{"compound": "WMoSi4", "space_group": "C2/m", "system": "(100) surface, 11.8 Å film", "method": "DFT-PBE", "average nearest-neighbor distance ⟨dNN⟩ [Å]": 2.569, "film thickness measured between the outermost atomic centers [Å]": 10.32, "minimum nearest-neighbour distance [Å]": 2.531}
{"compound": "Ru", "system": "(0001) facet, 8.5 Å film", "method": "DFT-PBEsol", "average nearest-neighbor distance ⟨dNN⟩ [Å]": 2.568, "film thickness measured between the outermost atomic centers [Å]": 6.225, "minimum nearest-neighbour distance [Å]": 2.568}
{"compound": "FeMn2Ge", "space_group": "#40", "system": "(100) facet, 8.3 Å film", "method": "DFT-PBE", "average nearest-neighbor distance ⟨dNN⟩ [Å]": 2.499, "film thickness measured between the outermost atomic centers [Å]": 6.646, "minimum nearest-neighbour distance [Å]": 2.457}
{"compound": "NaAlSi", "system": "(100) film, about 8 Å thick, with Mg for the outermost Al", "method": "DFT-PBEsol", "average nearest-neighbor distance ⟨dNN⟩ [Å]": 2.710, "out-of-plane distance between the outermost atoms [Å]": 6.647, "first-neighbor distance from a substitutional site to the film's host atoms [Å]": 2.598}